β-silicon nitride (P6_3/m, No. 176), complex of substitutional P on the Si site and substitutional Ti on the Si site (PSi–TiSi), charge -2, spin 1/2, about C1 symmetry, nucleus: Ti with 4 N at 1.93 to 1.99 Å, part of the defect and with the most spin by r²SCAN on HSE06 geometries (remark: transition-metal guests' couplings missed their lab check; much of the isotropic part may be the PAW potential's error; the orbital term is left out, and may be large; in a test radical the isotropic part was over 25% off the all-electron value) => isotropic part of the ⁴⁷Ti hyperfine tensor 14.2 MHz
o-hafnium oxide (Pca2_1, No. 29), substitutional Ti on the Hf site (TiHf), charge +1, spin 1/2, about C1 symmetry, nucleus: Ti with 7 O at 1.89 to 2.26 Å, part of the defect, 2.14 Å from the atom with the most spin by PBEsol on HSE06 geometries (remark: transition-metal guests' couplings missed their lab check; a lower, rearranged state exists; much of the isotropic part may be the PAW potential's error; the electron may be partly the host's own; the orbital term is left out, and may be large) => isotropic part of the ⁴⁷Ti hyperfine tensor 2.81 MHz
rutile titanium dioxide, substitutional Mo on the Ti site (MoTi), charge 0, spin 1, about C2h symmetry, nucleus: Ti with 6 O at 1.93 to 1.98 Å, 3.58 Å from the atom with the most spin, mean of 2 alike by r²SCAN on HSE06 geometries (remark: hardly checked against measurements for such a metal; in a test radical the isotropic part was over 25% off the all-electron value) => isotropic part of the ⁴⁷Ti hyperfine tensor -1.56 MHz, A_dip(⁴⁷Ti) (A∥ = A_iso + 2A_dip) -0.34 MHz